Within hybrid DFT (HSE06), a zinc dopant on a gallium site (Zn_Ga) (next to 1 N) in trigonal Ga3AlNP3 (space group P3m1, No. 156) (1-in-12 replacement) is found to have a computed energy gap between occupied and unoccupied states of 0.000 eV.

tetragonal TaSn2 (space group I4/mcm, No. 140) was studied in DFT-PBEsol, where its density of electronic states g(E) within roughly 0.2 eV on either side of the Fermi level equals 0.577 states/eV per atom.